When the Ag(110)/w-AlN(0001)/Ag(110) capacitor in short circuit (film thickness 8 cation planes, face-centered cubic silver strained in-plane to match the film, atomically sharp interfaces, single-domain state) is calculated with RPBE on r²SCAN+rVV10 geometries (remark: the same calculation in HSE06 missed its lab check; the electrode is strained by up to 7.0%; an electrode reconstructed), the conduction-band offset from the electrode Fermi level (P away from the interface) is 3.48 eV, the electron Schottky barrier height with polarization pointing toward the interface is 2.17 eV, the Schottky barrier for holes Φ_Bp (P away from the contact) is 0.82 eV and the hole SBH at the interface on the head side of the polarization vector is 2.13 eV.
When a shorted FeCAP made of (001)-oriented Pca21 Hf0.5Zr0.5O2 and Mo(110) electrodes (8 cation planes thick, ordered alloy, bcc Mo strained to fit the film, abrupt single-domain model, polarization counted from cubic fluorite, with 1/2 O removed and 1/2 F added for each outermost cation at its top interface, polarized toward the top interface) is calculated with LDA on r²SCAN+rVV10 geometries (remark: the same calculation in HSE06 missed its lab check), the conduction-band offset from the electrode Fermi level (P away from the interface) is 1.36 eV, the electron Schottky barrier height with polarization pointing toward the interface is 1.21 eV, the Schottky barrier for holes Φ_Bp (P away from the contact) is 2.63 eV and the hole SBH at the interface on the head side of the polarization vector is 2.78 eV.
When a shorted FeCAP made of (001)-oriented Pca21 ZrO2 and W(110) electrodes (8 cation layers in the film, W (bcc, Im-3m) strained to the film's in-plane lattice, sharp-interface monodomain model, P defined with respect to cubic fluorite) is calculated with PBEsol on r²SCAN+rVV10 geometries (remark: the same calculation in HSE06 missed its lab check), the conduction-band offset from the electrode Fermi level (P away from the interface) is 1.40 eV, the electron Schottky barrier height with polarization pointing toward the interface is 1.51 eV, the Schottky barrier for holes Φ_Bp (P away from the contact) is 2.45 eV and the hole SBH at the interface on the head side of the polarization vector is 2.34 eV.
When a (001)-oriented SrRuO3/P4mm-BaTiO3/SrRuO3 heterostructure with RuO2-terminated electrodes under short-circuit boundary conditions (17 cation planes thick, ending in BaO, cubic perovskite SrRuO3 strained to fit the film, abrupt single-domain model, with Sr in place of all the outermost cations at its top interface, polarized away from the top interface) is calculated with spin-polarized r²SCAN+rVV10 on geometries relaxed without spin (remark: the same calculation in HSE06 missed its lab check; sensitive to spin), the conduction-band offset from the electrode Fermi level (P away from the interface) is 1.01 eV, the electron Schottky barrier height with polarization pointing toward the interface is 0.28 eV, the Schottky barrier for holes Φ_Bp (P away from the contact) is 1.19 eV and the hole SBH at the interface on the head side of the polarization vector is 1.92 eV.
We ran LDA on r²SCAN+rVV10 geometries on a short-circuited Pt(001)/PbTiO3(001)/Pt(001) capacitor with a tetragonal P4mm film (17 cation planes thick, ending in TiO2, fcc Pt strained to fit the film, abrupt single-domain model, with Zr in place of all the outermost cations at its top interface, polarized toward the top interface) (remark: the same calculation in HSE06 missed its lab check; a band edge is near the Fermi level in r2SCAN+rVV10, so carriers may spill into the film) and found that its conduction-band offset from the electrode Fermi level (P away from the interface) is 0.80 eV, its electron Schottky barrier height with polarization pointing toward the interface is 1.47 eV, its Schottky barrier for holes Φ_Bp (P away from the contact) is 0.87 eV and its hole SBH at the interface on the head side of the polarization vector is 0.19 eV.
When a slab of Pca2_1 Hf0.5Zr0.5O2(001) in contact on both sides with the (001) surface of short-circuited tantalum electrodes (single-domain ordered-alloy slab with 8 cation planes, bcc tantalum strained to fit it, atomically abrupt interfaces, polarization measured from the cubic fluorite structure) is calculated with r²SCAN+rVV10 (remark: the same calculation in HSE06 missed its lab check), the conduction-band offset from the electrode Fermi level (P away from the interface) is 1.37 eV, the electron Schottky barrier height with polarization pointing toward the interface is 1.02 eV, the Schottky barrier for holes Φ_Bp (P away from the contact) is 3.23 eV and the hole SBH at the interface on the head side of the polarization vector is 3.58 eV.
We ran LDA on r²SCAN+rVV10 geometries on a wurtzite Al0.67Sc0.33N(0001) film sandwiched between N-terminated ZrN(111) electrodes under short-circuit conditions (idealized single-domain stack with sharp interfaces, film of 8 cation planes with minority cations ordered in zigzag chains, its in-plane lattice imposed on ZrN (NaCl prototype)) (remark: the same calculation in HSE06 missed its lab check; an electrode reconstructed) and found that its conduction-band offset from the electrode Fermi level (P away from the interface) is 1.74 eV, its electron Schottky barrier height with polarization pointing toward the interface is 1.04 eV, its Schottky barrier for holes Φ_Bp (P away from the contact) is 0.86 eV and its hole SBH at the interface on the head side of the polarization vector is 1.56 eV.
When a shorted FeCAP made of (111)-oriented Pca21 Hf0.5Zr0.5O2 and Ru(0001) electrodes (6 cation planes thick, ordered alloy, hcp Ru strained to fit the film, abrupt single-domain model, polarization counted from cubic fluorite, with 1/2 O removed and 1/2 N added for each outermost cation at its top interface, polarized away from the top interface) is calculated with r²SCAN+rVV10 (remark: the same calculation in HSE06 missed its lab check), the conduction-band offset from the electrode Fermi level (P away from the interface) is 1.66 eV, the electron Schottky barrier height with polarization pointing toward the interface is 2.04 eV, the Schottky barrier for holes Φ_Bp (P away from the contact) is 2.92 eV and the hole SBH at the interface on the head side of the polarization vector is 2.54 eV.
We ran TASK on r²SCAN+rVV10 geometries on a shorted metal-ferroelectric-metal structure of Pca2_1 Hf0.5Zr0.5O2(001) with Ti-terminated TiN(111) as top and bottom electrodes (abrupt-interface monodomain model, ordered alloy 8 cation planes thick, TiN (rock salt) epitaxially strained to the film, P vs. cubic fluorite, added N coverage of 1/2 per outermost cation at the upper interface, P toward the upper interface) (remark: the same calculation in HSE06 missed its lab check; a band edge is near the Fermi level in r2SCAN+rVV10, so carriers may spill into the film) and found that its conduction-band offset from the electrode Fermi level (P away from the interface) is 1.03 eV, its electron Schottky barrier height with polarization pointing toward the interface is 0.27 eV, its Schottky barrier for holes Φ_Bp (P away from the contact) is 4.28 eV and its hole SBH at the interface on the head side of the polarization vector is 5.04 eV.
We ran PBEsol with a finer k-mesh on r²SCAN+rVV10 geometries on a shorted capacitor of tetragonal (P4mm) BaTiO3 (001) between Al(001) electrodes (17 cation planes thick, ending in BaO, fcc Al strained to fit the film, abrupt single-domain model) (remark: the same calculation in HSE06 missed its lab check; an electrode reconstructed; sensitive to spin; carriers spilled into the film in r2SCAN+rVV10, so barriers and fields reflect a pinned band edge, not the interface; rough, as the potential in the film isn't linear) and found that its conduction-band offset from the electrode Fermi level (P away from the interface) is -0.37 eV, its electron Schottky barrier height with polarization pointing toward the interface is -0.41 eV, its Schottky barrier for holes Φ_Bp (P away from the contact) is 2.15 eV and its hole SBH at the interface on the head side of the polarization vector is 2.19 eV.
When a (001)-oriented SrNbO3/P4mm-KNbO3/SrNbO3 heterostructure with NbO2-terminated electrodes under short-circuit boundary conditions (17 cation planes thick, ending in KO, cubic perovskite SrNbO3 strained to fit the film, abrupt single-domain model, polarity named as it started) is calculated with TASK on r²SCAN+rVV10 geometries (remark: the same calculation in HSE06 missed its lab check; the film lost most of its polarization as it relaxed; sensitive to the k-mesh; carriers spilled into the film in r2SCAN+rVV10, so barriers and fields reflect a pinned band edge, not the interface; rough, as the potential in the film isn't linear), the conduction-band offset from the electrode Fermi level (P away from the interface) is -0.44 eV, the electron Schottky barrier height with polarization pointing toward the interface is -0.42 eV, the Schottky barrier for holes Φ_Bp (P away from the contact) is 2.84 eV and the hole SBH at the interface on the head side of the polarization vector is 2.83 eV.
We ran LDA on r²SCAN+rVV10 geometries on the NiSi2(110)/wz-AlN(0001)/NiSi2(110) stack in short circuit (t = 8 cation planes, NiSi2 (C1, fluorite) strained to film, abrupt, single-domain) (remark: the same calculation in HSE06 missed its lab check; an electrode reconstructed) and found that its conduction-band offset from the electrode Fermi level (P away from the interface) is 1.55 eV, its electron Schottky barrier height with polarization pointing toward the interface is 2.12 eV, its Schottky barrier for holes Φ_Bp (P away from the contact) is 2.79 eV and its hole SBH at the interface on the head side of the polarization vector is 2.22 eV.